According to PBEsol, zinc-blende AlN (+1.5% (001) biaxial strain) has an elastic strain energy of 3.734 meV atom⁻¹ and an average in-plane normal stress (+ tensile, − compressive) of 3.786 GPa. At the CHGNet 0.3.0 (machine-learned potential) level, AlBAs2 in No. 160 (uniaxial strain ∥ [1-100]: -1%) shows an elastic strain energy of 0.530 meV atom⁻¹ and an axial stress under uniaxial loading (tensile positive) of -0.885 GPa. According to r²SCAN-L, ordered Sn0.5Si0.5O2 in No. 65 (shear strain of +3% between the [001] and [010] directions) has an elastic strain energy of 2.232 meV atom⁻¹ and a τ_shear of 2.396 GPa. According to PET-OMat-S+D3(BJ) (machine-learned potential), alpha-Si3N4 (shear strain of +4.5% between the [0001] and [11-20] directions) has an elastic strain energy of 8.422 meV atom⁻¹ and a τ_shear of 5.840 GPa. According to rVV10, 1T-SnSe2 in P-3m1 (+2.25% shear strain between [11-20] and [0001]) (remark: doubtful: it relaxed to a cell whose proportions differ from the given one's by over 8%) has an elastic strain energy of 0.375 meV atom⁻¹ and a τ_shear of 0.199 GPa. According to GFN1-xTB (tight binding), InN in F-43m (+1% uniaxial strain along [110]) has an elastic strain energy of 0.464 meV atom⁻¹ and an axial stress under uniaxial loading (tensile positive) of 0.862 GPa. At the r2SCAN level, wurtzite AlSb ((0001)-plane biaxial strain: -2.25%, cell clamped out of plane) shows an elastic strain energy of 13.69 meV atom⁻¹ and an average in-plane normal stress (+ tensile, − compressive) of -3.466 GPa. At the optB88-vdW level, MgPb2I6 in C2/m (+1.5% uniaxial strain along [010]) shows an elastic strain energy of 0.665 meV atom⁻¹ and an axial stress under uniaxial loading (tensile positive) of 0.353 GPa. According to r²SCAN+D3(BJ), K2NiF4-type Rb2MgF4 in No. 139 (uniaxial strain ∥ [100]: +3%) has an elastic strain energy of 2.982 meV atom⁻¹ and an axial stress under uniaxial loading (tensile positive) of 2.182 GPa. At the r2SCAN level, cubic perovskite CsCdCl3 (+4.5% (001) biaxial strain) shows an elastic strain energy of 20.77 meV atom⁻¹ and an average in-plane normal stress (+ tensile, − compressive) of 2.480 GPa. According to MACE-MPA-0 (machine-learned potential), 27R-SiC (uniaxial strain ∥ [1-100]: +1.5%) has an elastic strain energy of 3.041 meV atom⁻¹ and an axial stress under uniaxial loading (tensile positive) of 6.181 GPa. At the HISS level, Sr4Sc4In3Ga in No. 107 (uniaxial strain ∥ [110]: -1%) shows an elastic strain energy of 0.747 meV atom⁻¹ and an axial stress under uniaxial loading (tensile positive) of -0.739 GPa. According to PET-MAD-S 1.6+D3(BJ) (machine-learned potential), LaFClI in No. 160 ((0001)-plane biaxial strain: +1.5%, cell clamped out of plane) has an elastic strain energy of 5.003 meV atom⁻¹ and an average in-plane normal stress (+ tensile, − compressive) of 1.852 GPa. According to PBEsol, B2NP in No. 115 (uniaxial strain ∥ [001]: +2%) has an elastic strain energy of 4.821 meV atom⁻¹ and an axial stress under uniaxial loading (tensile positive) of 9.115 GPa. According to LDA, Ga4TeSeS2 in Cm (+1% biaxial strain in the (100) plane) has an elastic strain energy of 1.552 meV atom⁻¹ and an average in-plane normal stress (+ tensile, − compressive) of 1.099 GPa. At the MACE-MPA-0 (machine-learned potential) level, Mg3Zn4O7 in No. 160 (+3% (0001) biaxial strain) shows an elastic strain energy of 15.78 meV atom⁻¹ and an average in-plane normal stress (+ tensile, − compressive) of 6.544 GPa. According to r2SCAN, In2GaP3 in No. 156 ((0001)-plane biaxial strain: -2.25%, cell clamped out of plane) has an elastic strain energy of 14.23 meV atom⁻¹ and an average in-plane normal stress (+ tensile, − compressive) of -4.386 GPa. At the r2SCAN level, β′-MoO3 (+2% (001) biaxial strain) shows an elastic strain energy of 3.936 meV atom⁻¹ and an average in-plane normal stress (+ tensile, − compressive) of 1.750 GPa. At the PBEsol level, B2PAs in No. 122 (uniaxial strain ∥ [110]: -1.5%) shows an elastic strain energy of 3.094 meV atom⁻¹ and an axial stress under uniaxial loading (tensile positive) of -5.351 GPa. At the PBEsol level, Ba3SrNb2O9 in No. 164 (uniaxial strain ∥ [11-20]: +2%) shows an elastic strain energy of 2.800 meV atom⁻¹ and an axial stress under uniaxial loading (tensile positive) of 2.879 GPa. At the rigid-ion Morse (force field) level, Li2O in Pnma (-1.2% biaxial strain in the (001) plane) shows an elastic strain energy of 1.027 meV atom⁻¹ and an average in-plane normal stress (+ tensile, − compressive) of -1.828 GPa. At the r2SCAN level, CaIn2SnO6 in No. 146 ((10-10)-plane biaxial strain: +1.5%, cell clamped out of plane) shows an elastic strain energy of 6.081 meV atom⁻¹ and an average in-plane normal stress (+ tensile, − compressive) of 4.830 GPa. According to PET-MAD-S 1.6 (machine-learned potential), Si4GeSn3 in Cmm2 (+1.5% biaxial strain in the (001) plane) has an elastic strain energy of 3.596 meV atom⁻¹ and an average in-plane normal stress (+ tensile, − compressive) of 1.482 GPa. According to PET-OMat-S (machine-learned potential), B2PSb in No. 160 ((0001)-plane biaxial strain: +4.5%, cell clamped out of plane) has an elastic strain energy of 52.77 meV atom⁻¹ and an average in-plane normal stress (+ tensile, − compressive) of 11.43 GPa.